Q: What does transition-state theory on rev-vdW-DF2//r2SCAN+rVV10 give for the reaction C5H7O2* + H2 → Hacac + H* at a full inhibitor layer of acetylacetone (enol) (bound by Hacac + NH2* → C5H7O2* + NH3; 3.4 per nm²) on NH2/NH-terminated amorphous Si3N4 (4.3 NH2/nm², 4.3 NH/nm²) (1.16 nm² supercell, gas pressure 10 Pa) (remark: r2SCAN+rVV10 missed its lab check on layers' densities and losses; its edge-sharing tetrahedra may be unusually reactive; one patch of a glass that a learned potential made; the slab has a lower form)?
A: The kB T² d ln k_des/dT for the gaseous product at 250 °C is 0.49 eV and the log10 k in s⁻¹ for the product desorption step at 250 °C is 12.4.

Task: estimate the transition-state theory on r2SCAN+rVV10 result for the reaction O-H* + Ru(EtCp)2 → O-Ru(EtCp)* + EtCpH (Ru(EtCp)2 = bis(ethylcyclopentadienyl)ruthenium) at a full inhibitor layer of 3-hexyne (bound by hexyne + H* → C6H11*; 2.7 per nm²), less one molecule per cell, on amorphous TiO2 with 4.1 OH per nm² (1.46 nm² cell, gas at 10 Pa) (remark: not checked against measurements; one patch of a glass that a learned potential made; the separated products may be too high; with estimated vibrations).
Answer: kB T² d ln k_des/dT for the gaseous product at 250 °C 1.33 eV, log10(ν_des / s⁻¹) of the gaseous product at 250 °C 18.3 and log10 k in s⁻¹ for the product desorption step at 250 °C 5.5

Task: estimate the transition-state theory on rev-vdW-DF2//r2SCAN+rVV10 result for the reaction OH* + HCOOH → O2CH* + H2O on a-SiO2 (4.1 OH/nm²) (1.45 nm² supercell, gas pressure 10 Pa) (remark: not checked against measurements; one patch of a glass that a learned potential made; other bonds change too; the slab has a lower form; with estimated vibrations).
Answer: kB T² d ln k_des/dT for the gaseous product at 250 °C 0.43 eV and log10 k in s⁻¹ for the product desorption step at 250 °C 11.6

Q: What does transition-state theory on optB88-vdW//r2SCAN+rVV10 give for the reaction O-H* + Hf(OtBu)4 → O-Hf(OtBu)3* + tBuOH (Hf(OtBu)4 = tetrakis(tert-butoxo)hafnium) on a-HfO2 (6.7 OH/nm²) (2.39 nm² supercell, gas pressure 10 Pa) (remark: not checked against measurements; includes a surface proton's move; one patch of a glass that a learned potential made)?
A: The kB T² d ln k_des/dT for the gaseous product at 250 °C is 0.76 eV and the log10 k in s⁻¹ for the product desorption step at 250 °C is 11.8.

Q: What does transition-state theory on ωB97M-V//r2SCAN+rVV10 give for the reaction [C6H5S]* + MoO2Cl2 → Cl* + [C6H5S]MoO2Cl at a full inhibitor layer of benzenethiol (bound by PhSH + OH* → C6H5S* + H2O; 2.7 per nm²), less one molecule per cell, on a-Al2O3 (7.2 OH/nm²) (1.11 nm² supercell, gas pressure 10 Pa) (remark: not checked against measurements; one patch of a glass that a learned potential made; the slab has a lower form; with estimated vibrations)?
A: The kB T² d ln k_des/dT for the gaseous product at 400 °C is 0.75 eV and the log10 k in s⁻¹ for the product desorption step at 400 °C is 12.7.

Q: What does transition-state theory on r2SCAN+rVV10 give for the reaction [C2H2N3]H* + HfCp(NMe2)3 → [C2H2N3]Hf(C5H5)(NMe2)2* + HNMe2 (HfCp(NMe2)3 = (cyclopentadienyl)tris(dimethylamido)hafnium) at a full inhibitor layer of 1,2,4-triazole (bound by triazole → C2H3N3*; 3.8 per nm²), less one molecule per cell, on bare Ru(0001) (1.57 nm² cell, gas at 10 Pa) (remark: not checked against measurements; the separated products may be too high; with estimated vibrations)?
A: The kB T² d ln k_des/dT for the gaseous product at 250 °C is 1.35 eV, the log10(ν_des / s⁻¹) of the gaseous product at 250 °C is 19.0 and the log10 k in s⁻¹ for the product desorption step at 250 °C is 6.0.

Task: estimate the transition-state theory on HSE06-D3(BJ)//r2SCAN+rVV10 result for the reaction OH* + BuPO3H2 → O2P(OH)Bu* + H2O (BuPO3H2 = butylphosphonic acid) on a-Ta2O5 (4.7 OH/nm²) (1.27 nm² supercell, gas pressure 10 Pa) (remark: not checked against measurements; one patch of a glass that a learned potential made; the slab has a lower form; with estimated vibrations).
Answer: kB T² d ln k_des/dT for the gaseous product at 250 °C 1.12 eV and log10 k in s⁻¹ for the product desorption step at 250 °C 5.5

Task: estimate the transition-state theory on HSE06-D3(BJ)//r2SCAN+rVV10 result for the reaction [C4H10O3P]H* + Hf(NMe2)4 → [C4H10O3P]Hf(NMe2)3* + HNMe2 (Hf(NMe2)4 = tetrakis(dimethylamido)hafnium) at a full inhibitor layer of butylphosphonic acid (bound by BuPO3H2 + OH* → PC4H10O3* + H2O; 4.5 per nm²) on hydroxylated monoclinic ZrO2(-111), with 4.5 bridging OH per nm² (1.33 nm² cell, gas at 10 Pa) (remark: not checked against measurements; a product has no bond to the surface, and might desorb; other bonds change too; the reference layer relaxed to a lower form; the separated products may be too high; with estimated vibrations).
Answer: kB T² d ln k_des/dT for the gaseous product at 250 °C 0.48 eV and log10 k in s⁻¹ for the product desorption step at 250 °C 12.3

Task: estimate the transition-state theory on HSE06-D3(BJ)//r2SCAN+rVV10 result for the reaction O-H* + AlMe3 → O-AlMe2* + CH4 (AlMe3 = trimethylaluminium) on Cu2O(100) with a bridging OH density of 5.6 nm⁻², as a model of the native oxide on Cu (1.43 nm² supercell, gas pressure 10 Pa) (remark: not checked against measurements).
Answer: kB T² d ln k_des/dT for the gaseous product at 250 °C 0.21 eV and log10 k in s⁻¹ for the product desorption step at 250 °C 11.0

Task: estimate the transition-state theory on r2SCAN+rVV10 result for the reaction [C6H5S]* + HfCp(NMe2)3 → NMe2* + [C6H5S]Hf(C5H5)(NMe2)2 (HfCp(NMe2)3 = (cyclopentadienyl)tris(dimethylamido)hafnium) at a full inhibitor layer of benzenethiol (bound by PhSH → C6H5S* + ½ H2; 5.4 per nm²), less one molecule per cell, on bare Cu(111) (1.48 nm² cell, gas at 10 Pa) (remark: not checked against measurements; a surface atom is drawn up, over an unknown barrier; the separated products may be too high; with estimated vibrations).
Answer: kB T² d ln k_des/dT for the gaseous product at 250 °C 1.30 eV, log10(ν_des / s⁻¹) of the gaseous product at 250 °C 18.2 and log10 k in s⁻¹ for the product desorption step at 250 °C 5.6

Task: estimate the transition-state theory on r2SCAN+rVV10 result for the reaction O-H* + Si(nPr)(OMe)3 → O-Si(nPr)(OMe)2* + MeOH (Si(nPr)(OMe)3 = trimethoxy(propyl)silane) on TiN(111) + 1 ML O (next-layer N sites) + 1/3 ML H (on O) (0.93 nm² supercell, gas pressure 10 Pa) (remark: not checked against measurements).
Answer: kB T² d ln k_des/dT for the gaseous product at 250 °C 0.50 eV, log10(ν_des / s⁻¹) of the gaseous product at 250 °C 15.6 and log10 k in s⁻¹ for the product desorption step at 250 °C 10.7